anatase HfO2 (I41/amd) / SevenNet-l3i5 (machine-learned potential) / energy relative to the Pca21 structure -29.21 meV/atom